First-principles data

With PET-MAD-S 1.6 (machine-learned potential), we obtain for InGaSb2 (indium gallium antimonide) (Pmn2_1) a κl,avg (300 K) of 11.06 W/mK and an orientation-averaged phonon thermal conductivity at 300 K for isotopically pure material of 11.15 W/mK. As measured, Ga0.5In0.5Sb (alloy, F-43m) has a thermal conductivity of 0.053 W/(cm K) (polycrystal, 300 K).
With SevenNet-l3i5+D3(BJ) (machine-learned potential), we obtain for BiSF (P3m1) an atomic volume of 20.1 Å³/atom.